Simulation summary

Calculations on La2CoNi (R3m) with r²SCAN+rVV10 yield a computed energy gap of 0.0 eV.
Calculations on CsMnPaSe3 (Cmcm) with r²SCAN+rVV10 yield a computed energy gap of 0.0 eV.
With HSE, we obtain for K2Hg(SO4)2 (R-3m) a computed energy gap of 3.3 eV.
Calculations on monoclinic InSbSe (Pm) with GW (G₀W₀@r²SCAN) yield a computed energy gap of 1.6 eV.
Calculations on monoclinic FrAgGeO$_3$ (C2/m) with HSE yield a computed energy gap of 3.1 eV.
With r²SCAN, we obtain for clinopyroxene NaInGe$_2$O$_6$ a computed energy gap of 3.3 eV.
With r²SCAN, we obtain for tetragonal Sr$_2$Ni$_3$ZnGe$_4$ (P-4m2) a computed energy gap of 0.0 eV.
With r²SCAN, we obtain for orthorhombic TaNbIrPt (Pmmm) a computed energy gap of 0.0 eV.
With r²SCAN, we obtain for hexagonal YbCo$_6$Ge$_6$ (P6/mmm) a computed energy gap of 0.0 eV.
With HSE, we obtain for tetragonal La$_3$Fe$_2$Si$_2$N$_3$ (I4/mmm) a computed energy gap of 0.0 eV.
With HSE, we obtain for rhombohedral BaGa$_2$O(BO$_3$)$_2$ (R32) a computed energy gap of 5.7 eV.
With r²SCAN, we obtain for Ca3PdGe3 (Cmcm) a computed energy gap of 0.0 eV.
Calculations on orthorhombic TbYAg$_2$Se$_4$ (Cmm2) with r²SCAN (remark: 4f levels left out) yield a computed energy gap of 1.4 eV.
Calculations on triclinic C$_{20}$H$_{24}$CuN$_2$O$_4$ (P-1) with HSE yield a computed energy gap of 3.8 eV.
With HSE, we obtain for triclinic CuSeO$_4$·H$_2$O (P-1) a computed energy gap of 4.3 eV.
With r²SCAN+rVV10, we obtain for Ba2AcNpS6 (P21/c) a computed energy gap of 0.9 eV.